DFT results

Ru3CuAl4 in Pmmm / DFT (r2SCAN) / electrons per atom (filled shells, Ru 4d): 7.7 / band centre from the Fermi level (filled shells, Ru 4d): -2.42 eV / electrons per atom (filled shells, Cu 3d): 9.7 / band centre from the Fermi level (filled shells, Cu 3d): -3.92 eV / electrons per atom (filled shells, Al 3p): 2.1 / band centre from the Fermi level (filled shells, Al 3p): -4.12 eV
C12H11N5O2S in Pc, No. 7 / r2SCAN+rVV10 / electrons per atom (filled shells, C 2p): 2.7 / band centre from the valence band top (filled shells, C 2p): -5.36 eV / electrons per atom (filled shells, H 1s): 0.6 / band centre from the valence band top (filled shells, H 1s): -6.64 eV / electrons per atom (filled shells, O 2p): 4.4 / band centre from the valence band top (filled shells, O 2p): -4.11 eV
KGeO(PO4) in Pna21 / DFT (r2SCAN) / electrons per atom (filled shells, K 3p): 6.0 / band centre from the valence band top (filled shells, K 3p): -11.06 eV / electrons per atom (filled shells, Ge 4s): 0.6 / band centre from the valence band top (filled shells, Ge 4s): -8.40 eV / electrons per atom (filled shells, Ge 4p): 1.0 / band centre from the valence band top (filled shells, Ge 4p): -5.54 eV
Ge1 Li4 O6 Rh1 in C2, No. 5 / DFT (r2SCAN) / electrons per atom (filled shells, O 2p): 5.1 / band centre from the valence band top (filled shells, O 2p): -3.46 eV